Computed values

1. NiSbSe in P213, r2SCAN structure: r2SCAN + Boltzmann transport with a constant mean free path (remark: this method missed its lab check; the mean Hall coefficient's sign depends on the scattering that is assumed; the bands' parts of the mean Hall coefficient nearly cancel, so unequal scattering could change even its sign) ordinary RH at 295 K (low-field limit, negative if electron-like) 3.33 ×10⁻¹⁰ m³/C
2. gas-phase dissociative ionization e⁻ + InH2(OSiMe3) → InH2⁺ + OSiMe3 + 2 e⁻: CCSD(T)//ωB97X-D3(BJ) (remark: not checked against measurements) thermochemical onset at 0 K 10.95 eV
3. α-cristobalite SiO2(101) with 4.9 F per nm², etch step (*O)3SiF + HF(g) + H2O(g) → (*O)2SiF2 + *OH + H2O(g) (HF breaking the Si-O back bond, with H2O as the proton's relay), 1.63 nm² cell: r2SCAN+rVV10 outward surface dipole change per cell from before to after the step, with any gas-phase product removed 0.17 e Å
4. gas-phase dissociative ionization e⁻ + AlMe2(vinyl) → AlMe2 + C2H3⁺ + 2 e⁻: B2GP-PLYP-D3(BJ)//ωB97X-D3(BJ) (remark: not checked against measurements) thermochemical onset at 0 K 12.48 eV
5. gaseous FeCl(CO)4⁺, singlet, cation of: tetracarbonylchloroiron: B2GP-PLYP-D3(BJ)//ωB97X-D3(BJ) (remark: a ground state's spin is unsure) relative electronic energy of the quintet (singlet = 0) 0.27 eV, ΔE_elec(triplet − singlet) 0.48 eV
6. amorphous In-Ga-Zn-O (In:Ga:Zn = 1:1:2), O atom (bonded to 2 Ga and 1 Zn; 2.17 Å from the defect) at an O vacancy (charge +2; the missing O was bonded to 2 Ga and 1 Zn; nearest metals Zn at 1.9 Å, Ga at 2.2 Å, Zn at 2.5 Å, Zn at 2.6 Å and Ga at 2.9 Å): HSE06 on r2SCAN geometries (remark: such values missed their lab check; a learned potential made the glass; includes a lasting rearrangement of the glass) NQCC C_Q for ¹⁷O -5.11 MHz
7. initially bare bixbyite Y2O3(111) surface at an adsorbed HCl coverage of 4.6 nm⁻², removal of one surface atom as YCl3(g), surface unit cell of 1.94 nm²: RPBE//r2SCAN+rVV10 (remark: not checked against measurements; a rebuilt layer, which a real surface needn't reach; an upper bound) ΔE_rem (minimum over sites found, any ligands supplied by the surface) 3.74 eV
8. amorphous In-Ga-Zn oxide (In:Ga:Zn = 4:2:3), In atom (bonded to 5 O; 3.86 Å from the defect) at interstitial H (charge -1; as H on metal; nearest metals In at 1.8 Å, In at 2.2 Å, Zn at 2.4 Å, In at 2.5 Å and In at 3.1 Å): r2SCAN (remark: such values missed their lab check, which had only other elements; a learned potential made the glass; usually not the lowest form at this charge) ¹¹⁵In C_Q -129 MHz, ηQ 0.56
9. interstitial H in amorphous In-Ga oxide (In:Ga = 1:2), 180-atom sample no. 5, Fermi level at the conduction band minimum, against ½H2: HISS (remark: a learned potential made the glass; not checked against measurements) min. E_f over sites (charge state +1) -0.43 eV, formation energy at the most stable site in charge state -1 (hydride only at charge -1) 0.19 eV
10. Al3Zr in Pm-3m, Al on Zr's site paired with one Zr vacancy: PBEsol + transition-state theory with r2SCAN vibrations (remark: the same calculation in r2SCAN missed its lab check on diffusion in compounds) log10 of the defect diffusion coefficient in cm²/s at 300 °C -29.9
11. pair of neutral Si and Ba atoms in vacuum, energies in the center-of-mass system, collision at zero impact parameter, lowest state found: scalar-relativistic Hartree-Fock (remark: not checked against measurements) closest-approach distance at 1000 eV 0.568 angstrom, closest-approach distance at 3000 eV 0.3802 angstrom
12. Si(001)-(2×1)-H surface with the in-plane lattice strained −1.5% from its unstrained value, reaction H* + H* → H2(g) (recombinative desorption) at neighbouring atoms of two dimers in one row (Si-H and Si-H), surface cell area 2.29 nm²: r2SCAN+rVV10 zero-point correction to the activation barrier -0.10 eV, zero-point energy correction to the reaction energy to the separated products -0.16 eV
13. hexagonal La2O3, vacancy–vacancy complex (Va_O–Va_O), charge: -3 e, spin: 3/2, sites: O (CN 4, avg. O–La 2.39 Å) and O (CN 4, avg. O–La 2.39 Å), point group: ~C_2h: PBEsol on HSE06 geometries (remark: the ground state is unsure) total spin population on the La atoms 2.05 electrons, total spin population on the O atoms 0.95 electrons
14. clean m-HfO2(-111), N atom (bonded to 2 C and Hf; one of 2 alike) of intact adsorbed Hf(NMe2)4, surface coverage 0.76 nm⁻²: r2SCAN+rVV10 d_min(N–C) 1.44 angstrom, longest N–C bond 1.45 angstrom, N–Hf bond length 2.07 angstrom, perpendicular height above the outermost heavy atom of the adsorbate-free substrate 2.7 angstrom
15. amorphous Si3N4 with 4.3 NH2 and 4.3 NH per nm², tetrakis(dimethylamido)hafnium adsorbed on a full inhibitor layer of butylamine (bound by BuNH2 → C4H11N*; 1.7 per nm²), 1.16 nm² cell: transition-state theory on r2SCAN+rVV10 (remark: not checked against measurements; one patch of a glass that a learned potential made; the reference layer relaxed to a lower form; the slab has a lower form; with estimated vibrations) molecular desorption activation energy from the local Arrhenius slope at 250 °C 1.16 eV, log10 of the pre-exponential for desorption of the adsorbed molecule without reaction, in s⁻¹, at 250 °C 24.0, 150 °C rate constant for desorption as the intact molecule, as log10(k/s⁻¹) 10.2, 250 °C rate constant for desorption as the intact molecule, as log10(k/s⁻¹) 12.9
16. the gas-phase dissociative ionization e⁻ + GaMePh → GaPh⁺ + CH3 + 2 e⁻: PBE0-D3(BJ)//ωB97X-D3(BJ) (remark: not checked against measurements) thermochemical onset at 0 K 8.94 eV